Simulation summary

Crystal  Symmetry  Case  Functional  Result
BaRh<sub>2</sub>Sn<sub>2</sub> intermetallic  I4/mmm  -  GGA-PBEsol  elastic stiffness coefficient c<sub>33</sub> 83.60 GPa; elastic stiffness coefficient c<sub>44</sub> 43.38 GPa; Poisson's ratio (Voigt–Reuss–Hill average) 0.287; longitudinal acoustic velocity (polycrystalline average) 3.827 km/s; S-wave velocity of the polycrystalline material 2.091 km/s; Debye temperature from elastic constants 242.7 K
NbAuAl intermetallic  I4mm  -  GGA-PBEsol  elastic stiffness coefficient c<sub>13</sub> 148.3 GPa; elastic stiffness coefficient c<sub>33</sub> 197.4 GPa; elastic stiffness coefficient c<sub>44</sub> 111.6 GPa; isotropically averaged Drude plasma energy 4.069 eV; ω<sub>p</sub> (basal plane) 4.525 eV; Drude ħω_p (c-axis component) 2.955 eV
LaPdCuGa intermetallic  R3m  -  r²SCAN  ρλ perpendicular to the c-axis 9.826 10⁻¹⁶ Ω m²; ρ<sub>0</sub> × λ (∥ c) 35.26 10⁻¹⁶ Ω m²
potassium strontium tin sulfide K<sub>2</sub>SrSnS<sub>4</sub>  I-42m  -1.5% biaxial strain in the (001) plane  HLE16  ⟨ε<sub>∞</sub>⟩ 3.678; directionally averaged long-wavelength refractive index 1.918; extraordinary minus ordinary refractive index 0.101